{"compound": "zinc(II) selenide (ZnSe)", "space_group": "R3m, no. 160", "system": "(11-20) slab, film thickness 4.0 Å", "method": "r2SCAN meta-GGA", "specific surface energy [J/m²]": 0.33, "lab value": "ZnSe (F-43m): surface energy 0.6 J/m² ((110) face, fracture energy, fracture experiments)"}
{"compound": "S5TeZn6", "space_group": "C2, no. 5", "system": "(100) slab, film thickness 11.6 Å", "method": "PET-OMAD-S (machine-learned potential)", "specific surface energy [J/m²]": 0.49}
{"compound": "Co5Ga4Mn", "space_group": "P4/mmm, no. 123", "system": "(110) slab, film thickness 8.0 Å", "method": "MACE-MPA-0 (machine-learned potential)", "specific surface energy [J/m²]": 1.63}
{"compound": "Mo4PtTa5", "space_group": "P4/mmm, no. 123", "system": "(101) slab, film thickness 6.3 Å", "method": "HISS", "remark": "doubtful: it includes the strain energy of another functional's geometry", "specific surface energy [J/m²]": 3.45}
{"compound": "Br3KTl2", "space_group": "Immm, no. 71", "system": "(010) slab, film thickness 9.8 Å", "method": "DFT (PBEsol)", "specific surface energy [J/m²]": 0.10}
{"compound": "Ba2LaO3", "space_group": "Immm, no. 71", "system": "(001) slab, film thickness 11.5 Å", "method": "HSE06 hybrid DFT", "remark": "doubtful: it includes the strain energy of another functional's geometry", "specific surface energy [J/m²]": 0.33}
{"compound": "GaMg", "space_group": "P-6m2, no. 187", "system": "(11-20) slab, film thickness 6.3 Å", "method": "r2SCAN meta-GGA", "specific surface energy [J/m²]": 0.66}
{"compound": "In2Te", "space_group": "Cmcm, no. 63", "system": "(100) slab, film thickness 8.7 Å", "method": "MACE-MPA-0 (machine-learned potential)", "specific surface energy [J/m²]": 0.24}
{"compound": "Ag5Se", "space_group": "P-62m, no. 189", "system": "(10-10) slab, film thickness 13.1 Å", "method": "DFT (PBEsol)", "specific surface energy [J/m²]": 0.84}
{"compound": "Al3Ga2InP6", "space_group": "C2, no. 5", "system": "(100) slab, film thickness 11.7 Å", "method": "r2SCAN+D4", "remark": "doubtful: it includes the strain energy of another functional's geometry", "specific surface energy [J/m²]": 1.07}
{"compound": "BaH4Mg", "space_group": "Cmcm, no. 63", "system": "(110) slab, film thickness 3.9 Å", "method": "HISS", "remark": "doubtful: it includes the strain energy of another functional's geometry", "specific surface energy [J/m²]": 0.52}
{"compound": "Cs2F6RuTl", "space_group": "Fm-3m, no. 225", "system": "(110) slab, film thickness 9.8 Å", "method": "r2SCAN+D3(BJ)-ATM", "specific surface energy [J/m²]": 0.24}
{"compound": "Ni2B", "space_group": "Pnma", "system": "(001) surface, 9.3 Å film", "method": "r2SCAN meta-GGA", "specific surface energy [J/m²]": 2.32}
{"compound": "C2SSiTi4", "space_group": "P-6m2, no. 187", "system": "(11-20) slab, film thickness 7.7 Å", "method": "DFT-LDA", "remark": "doubtful: it includes the strain energy of another functional's geometry", "specific surface energy [J/m²]": 2.69}
{"compound": "In2O3", "space_group": "R-3", "system": "(11-20) surface, 11.1 Å film", "method": "r2SCAN+D3(BJ)-ATM", "specific surface energy [J/m²]": 1.47}
{"compound": "Ag2AlCu3", "space_group": "P2/m, no. 10", "system": "(110) slab, film thickness 9.4 Å", "method": "r2SCAN meta-GGA", "specific surface energy [J/m²]": 1.24}
{"compound": "Pt2Ag", "space_group": "P-3m1", "system": "(10-10) surface, 11.9 Å film", "method": "DFT (PBEsol)", "specific surface energy [J/m²]": 1.81}
{"compound": "CPRu2Y", "space_group": "Cmcm, no. 63", "system": "(100) slab, film thickness 3.7 Å", "method": "HSE03", "remark": "doubtful: it includes the strain energy of another functional's geometry", "specific surface energy [J/m²]": 1.94}
{"compound": "CaInZn", "space_group": "P-62m, no. 189", "system": "(10-10) slab, film thickness 12.6 Å", "method": "MACE-MPA-0 (machine-learned potential)", "specific surface energy [J/m²]": 0.67}
{"compound": "GaLaPd2", "space_group": "P6_3/mmc, no. 194", "system": "(10-10) slab, film thickness 3.8 Å", "method": "HSE06 hybrid DFT", "remark": "doubtful: it includes the strain energy of another functional's geometry", "specific surface energy [J/m²]": 1.37}
{"compound": "AlY2Zn2", "space_group": "P4/mbm, no. 127", "system": "(100) slab, film thickness 10.4 Å", "method": "WC", "remark": "doubtful: it includes the strain energy of another functional's geometry", "specific surface energy [J/m²]": 1.53}
{"compound": "CaGaLiN2", "space_group": "P2_1/c, no. 14", "system": "(010) slab, film thickness 6.9 Å", "method": "PBEsol+D3", "remark": "doubtful: it includes the strain energy of another functional's geometry", "specific surface energy [J/m²]": 1.80}
{"compound": "TiW2", "space_group": "I4/mmm, no. 139", "system": "(001) slab, film thickness 9.5 Å", "method": "HSE12s", "remark": "doubtful: it includes the strain energy of another functional's geometry", "specific surface energy [J/m²]": 4.92}
{"compound": "CoIr3", "space_group": "Imm2, no. 44", "system": "(100) slab, film thickness 8.1 Å", "method": "MACE-MPA-0 (machine-learned potential)", "specific surface energy [J/m²]": 2.73}